Simulation summary

r²SCAN on r²SCAN+rVV10 geometries gives an unsupported (110) nanosheet comprising 6 cationic layers of t-ZrO2 (P42/nmc) (indexed on a 3.6 × 3.6 × 5.2 Å cell, in-plane lattice relaxed, with areas as cut, bare) (remark: not checked against measurements) a surface energy (mean of both faces) of 1.81 J/m2, an energy relative to the bulk monoclinic (P21/c) phase of 577.7 meV per cation, an energy of the crystal that it was cut from relative to the bulk monoclinic (P21/c) phase of 79.8 meV per cation and a magnitude of the difference between its faces' vacuum levels of 0.01 eV.

r²SCAN+rVV10 predicts that an unsupported (110) nanosheet comprising 8 cationic layers of t-HfO2 (P42/nmc) (indexed on a 3.6 × 3.6 × 5.2 Å cell, with 2 H2O taken up on each face per 26 Å² cell) (remark: this method missed its lab check; it may have no barrier to the lower form; only metastable) has a surface energy (mean of both faces, relative to the crystal and free H2O at 0 K) of -0.25 J/m2 and an energy change from the bare film (per H2O taken up, negative if favorable) of -1.951 eV.

LDA on r²SCAN+rVV10 geometries gives a free-standing (110) film of 8 cation layers cut from polar orthorhombic (Pca21) Hf0.5Zr0.5O2 (polar axis c, Hf and Zr in alternate planes, with 4 H2O taken up on each face per 37 Å² cell) (remark: the same calculation in r2SCAN+rVV10 missed its lab check) a surface energy (mean of both faces, relative to the crystal and free H2O at 0 K) of -1.18 J/m2 and an energy change from the bare film (per H2O taken up, negative if favorable) of -1.702 eV.

RPBE//rev-vdW-DF2 predicts that dinickel silicide(111) surface in Pnma (outer planes as cut: Ni2/Si/Si/Ni at depths of 0.0/0.2/0.4/1.0 Å, axes: 5.0 × 3.7 × 7.0 Å) (remark: not checked against measurements) has a surface energy (at mid-range chemical potentials) of 1.86 J/m2.

rev-vdW-DF2 predicts that niobium trialuminide(213) surface in I4/mmm (outer planes as cut: Al/Al/Nb/Al at depths of 0.0/0.4/0.7/1.1 Å, axes: 3.8 × 3.8 × 8.6 Å) (remark: not checked against measurements) has a surface energy (at mid-range chemical potentials) of 1.97 J/m2, a surface energy (Al-poor limit) of 2.01 J/m2 and a surface energy (Al-rich limit) of 1.92 J/m2.